Calculated properties

crystal & symmetry & system & method & result \\
\hline
NbMoS4 & P-6m2 & +1.5% uniaxial strain along [11-20], other dimensions held & optB88-vdW & density of states within about 0.2 eV of the Fermi level 0.451 states/eV per atom \\
Au₂Na & Fd-3m & uniaxial strain ε = -0.75% along [110] & DFT-PBE & density of states within about 0.2 eV of the Fermi level 0.245 states/eV per atom; energy relative to the unstrained cell 0.350 meV/atom; uniaxial stress, positive in tension -0.655 GPa \\